DFT results

magnesium in place of an titanium atom in amorphous TiSi, averaged over sites by RPBE on r²SCAN geometries (remark: not checked against measurements; a learned potential made the glass; some hops differ from the host atom's; sites were chosen for an easy hop of the host's atom) → binding energy to a neighboring Ti vacancy (positive = attractive) 0.20 eV, vacancy-mechanism activation energy referenced to Ti self-diffusion, ΔE$_{m}$ − E$_{b}$ with E$_{b}$ positive for attraction -0.68 eV
Sb on Ti's site in amorphous Ti42C17N41, mean over sites by PBEsol on r²SCAN geometries (remark: not checked against measurements; a learned potential made the glass; some hops differ from the host atom's; sites were chosen for an easy hop of the host's atom) → binding energy to a neighboring Ti vacancy (positive = attractive) 0.85 eV, vacancy-mechanism activation energy referenced to Ti self-diffusion, ΔE$_{m}$ − E$_{b}$ with E$_{b}$ positive for attraction -1.40 eV
Mo on Ti's site in amorphous TiB2, mean over sites by DFT (r2SCAN) (remark: not checked against measurements; a learned potential made the glass; some hops differ from the host atom's; sites were chosen for an easy hop of the host's atom) → binding energy to a neighboring Ti vacancy (positive = attractive) 0.02 eV, vacancy-mechanism activation energy referenced to Ti self-diffusion, ΔE$_{m}$ − E$_{b}$ with E$_{b}$ positive for attraction 0.72 eV
ruthenium in place of an titanium atom in amorphous Ti$_{35}$Al$_{15}$N$_{50}$, averaged over sites by DFT (r2SCAN) (remark: not checked against measurements; a learned potential made the glass; some hops don't start from their lowest state; only 2 sites gave a value; sites were chosen for an easy hop of the host's atom) → binding energy to a neighboring Ti vacancy (positive = attractive) -0.01 eV, vacancy-mechanism activation energy referenced to Ti self-diffusion, ΔE$_{m}$ − E$_{b}$ with E$_{b}$ positive for attraction 0.19 eV